DFT results

zeta-niobium(V) oxide, point defect Cr_Nb by DFT (r2SCAN) => Cr local moment for q = -2 (PAW sphere) 2.54 μB
gas-phase reaction TiCl3(OtBu) → TiCl3(OH) + Me2C=CH2 by r²SCAN-D4//PBE0-D3(BJ) (remark: not checked against measurements) => enthalpy of activation at 298 K (one step) 154.1 kJ mol⁻¹
SiO2(101) (α-cristobalite, 4.9 single silanols/nm²), reaction O-SiH3* + NH2 → O-SiH2* + NH3 (hydrogen abstraction by a radical; following O-H* + SiH3(NiPr2) → O-SiH3* + HNiPr2; the grafted Si is bonded to one O of the surface), 1.63 nm² cell by transition-state theory on HSE06-D3(BJ)//r²SCAN+rVV10 with a CCSD(T) cluster correction (remark: not checked against measurements; depends by tenths of an eV on whether the radical is hydrogen-bonded; depends on whether the radical takes a hydrogen bond) => log10 of the rate constant (s⁻¹) for reaction from the adsorbed state at 300 °C 7.6, log10 of the rate constant (s⁻¹) for reaction from the adsorbed state at 400 °C 8.1
Al(CH3)3 adsorbed on CH3-precovered Mo(110) with 3.6 CH3 per nm², 1.12 nm² cell by rev-vdW-DF2 => q_ads (Bader) -0.29 e, ΔWF on adsorption -0.26 eV, highest unscaled harmonic adsorbate frequency ω_max 2997 cm-1
gaseous Hf(MeCp)2, name: bis(methylcyclopentadienyl)hafnium by PBE0-D3(BJ)//ωB97X-D3(BJ) (remark: not checked against measurements; a ground state's spin is unsure) => VIE 5.32 eV, adiabatic IP 5.12 eV, vertical electron affinity (VEA) 0.24 eV
gas-phase dissociation GeCl2(OEt) → GeCl2 + OEt by r²SCAN-D4//ωB97X-D3(BJ) (remark: not checked against measurements; a structure keeps a stray imaginary mode) => bond dissociation energy at 0 K 1.69 eV
gas-phase dissociation Ni(OMe)2 → Ni(OMe) + OCH3 by PBE0-D3(BJ)//ωB97X-D3(BJ) (remark: not checked against measurements) => bond dissociation energy at 0 K 3.60 eV
the gas-phase dissociative ionization e⁻ + BH2Br → BHBr + H⁺ + 2 e⁻ by r²SCAN-D4//ωB97X-D3(BJ) (remark: not checked against measurements) => thermochemical threshold at 0 K 17.81 eV
clean Cu(111) surface, F atom (bonded to 2 Cu of the surface) of intact adsorbed IF5, coverage 1.14 per nm² by PBEsol ΔSCF on r²SCAN+rVV10 geometries (remark: its lab check passed, but had no case like this; partly dissociated, with a bond stretched by over 18%) => F 1s XPS peak position on a Fermi-referenced binding-energy scale calibrated with one measured line 683.08 eV
Li–F pair (neutral atoms, isolated), lowest electronic state found, head-on collision, by centre-of-mass energy by scalar-relativistic MP2 (remark: not checked against measurements) => closest-approach distance at 1 eV 1.020 Å, closest-approach distance at 3 eV 0.979 Å, closest-approach distance at 10 eV 0.878 Å, closest-approach distance at 30 eV 0.719 Å, closest-approach distance at 100 eV 0.4595 Å, closest-approach distance at 300 eV 0.2936 Å
non-crystalline AlF3, reaction Al* + 3 F* + SiBr4(g) → Al vacancy + AlF2Br(g) + SiFBr3(g) at a top Al atom (originally bonded to 5 F), 1.39 nm² cell by RPBE//r²SCAN+rVV10 (remark: r2SCAN+rVV10 missed its lab check on which materials etch; one site of one small amorphous model) => overall energy of reaction per atom etched 2.16 eV
V_N near the a-Al2O3/a-Si3N4 interface, 0.3 Å into the amorphous Si3N4 from interface 1, total charge +2, reaction: H in the N vacancy → the vacancy + H on a nearby anion by DFT (r2SCAN) (remark: one path at one site in one model; only H's modes are counted; not checked against measurements) => ΔZPE of the forward barrier for H -0.088 eV, ΔZPE of the forward barrier for D -0.062 eV, ΔZPE of the reverse barrier with hydrogen -0.156 eV, zero-point energy correction to the reverse barrier for deuterium -0.110 eV, zero-point energy correction to the reaction energy, with hydrogen 0.068 eV, ΔZPE of reaction for D 0.048 eV
NbPS (Immm), r2SCAN structure, axes a < b < c by r²SCAN + spin-orbit coupling => mean Fermi velocity vF 3.38 ×10⁵ m/s
polar o-Hf0.5Zr0.5O2 with 3.12% of the cations replaced by Ce, stress-free, one quasi-random Zr16Hf15CeO64 cell by r²SCAN+rVV10 (remark: not checked against measurements) => Hill bulk modulus, BH 219 GPa, polycrystalline shear modulus in the Hill approximation 112 GPa
β-Si3N4(0001) (6.0 NH2/nm², 6.0 NH/nm²), C atom (in C8H10O2Ru; bonded to 3 H and C; one of 2 alike) of the adsorbed product of the step Ru(dmbd)(CO)3 → Ru(dmbd)(CO)2* + CO (dmbd = 2,3-dimethylbutadiene), coverage 0.67 per nm² by r²SCAN+rVV10 (remark: the product may have lower forms) => shortest C–H bond 1.09 Å, d_max(C–H) 1.10 Å, interatomic distance between bonded C atoms 1.50 Å, vertical distance above the highest heavy atom of the adsorbate-free surface 4.3 Å
zinc-blende SiGe, Ga_Si–V_Si pair, an ordered alloy, net spin 0 μB at charge +1 and 1 μB at charge 0 by HISS (remark: the same atoms are lower as another defect; such values missed their lab check) => Eem for electron capture at q = +1 (vertical, if radiative) 0.95 eV, E_opt (vertical), electron photoionization to the conduction band from charge 0 1.18 eV, vertical emission energy for radiative capture of a hole by the defect in charge state 0 0.17 eV, vertical optical ionization energy, hole to the valence band, initial charge state +1 0.40 eV
gas-phase addition reaction of MoO2F2 with SiH4 giving Mo(SiH3O)(OH)F2 by transition-state theory with Eckart tunneling on ωB97M-V//ωB97X-D3(BJ) (remark: not checked against measurements; needs a change of spin, so may be far slower; may be far slower at low pressure; a path in another spin may be far faster) => log10 per-collision reaction probability (singlet PES, HPL, 100 °C) -28.2, log10 per-collision reaction probability (singlet PES, HPL, 200 °C) -23.3, log10 per-collision reaction probability (singlet PES, HPL, 300 °C) -19.9, log10 per-collision reaction probability (singlet PES, HPL, 400 °C) -17.6
gaseous RhF(CO)3⁻, doublet, anion of: tricarbonylfluororhodium by ωB97X-D3(BJ) => stockholder (Hirshfeld) charge on Rh 0.11 e, stockholder (Hirshfeld) charge on F -0.50 e, lowest CO ligand charge (Hirshfeld) -0.25 e, most positive Hirshfeld charge on a single CO ligand -0.18 e, Hirshfeld spin population on the Rh atom 0.39, Hirshfeld spin population on the F atom 0.06
hexagonal SiC (4H, P6₃mc) with 1.0×10²¹ In atoms/cm³ occupying 2.08% of the Si positions, periodic array of neutral dopants, site beside 4 C (hexagonal), at the undoped r2SCAN lattice, site symmetry 3m, no spin-orbit coupling by LAK on r²SCAN geometries (remark: the same calculation in HSE06 missed its lab check; another form is close in energy, and other methods may prefer it) => calculated bandgap shift upon doping, measured between the host-like band edges -0.065 eV
zinc-blende indium arsenide, point defect Be_In, charge -1, no free-carrier scattering, 1e20 defects/cm³ by PBEsol (partly with r²SCAN force constants) + T-matrix and Boltzmann transport (remark: the same calculation in r2SCAN missed its lab check on dopants that give free carriers; the defect's scattering is probably a little low; the host's gap nearly or wholly closes in this functional) => phononic thermal conductivity kph at 200 K 21.2 W/m-K, phononic thermal conductivity kph at 400 K 10.8 W/m-K, phononic thermal conductivity kph at 600 K 6.93 W/m-K
aniline adsorbed on bare monoclinic ZrO2(-111), coverage 0.75 per nm², intact by r²SCAN+rVV10 => shortest interfacial N-Zr bond, adsorbate N to substrate Zr 2.48 Å, shortest donor-H-to-acceptor distance in N-H···O hydrogen bonds from the adsorbate 2.20 Å, largest C-N bond length change upon adsorption 0.041 Å, largest N-H bond length change upon adsorption 0.017 Å
O on N's site in free-standing monolayer ZrNCl (β) by dielectric-dependent range-separated hybrid r²SCAN (remark: a shallow level, mostly set by the cell's size; depends on the cell's size; such values missed their lab check) => (+/0) level relative to the valence band maximum 3.08 eV, (+/0) level's depth below the conduction band minimum 0.80 eV, (+1/0) charge transition level relative to the vacuum level -4.89 eV
H-transfer step from adsorbed CH2CHCH to the Ir(211) surface, CH2CHCH* → CH2CHC* + H* by rev-vdW-DF2 (remark: not checked against measurements) => reaction energy with each species adsorbed separately -0.29 eV
gas-phase dissociation Rh(hfac)(CO) → Rh(hfac) + CO, hfac: hexafluoroacetylacetonato by PBE0-D3(BJ)//ωB97X-D3(BJ) (remark: not checked against measurements; a ground state's spin is unsure) => bond dissociation energy at 0 K 2.22 eV